Simulation summary

r2SCAN predicts that EuPtSn [Pnma] has a sizes of spin moments (with spin-orbit coupling, Eu) of 6.70 μB.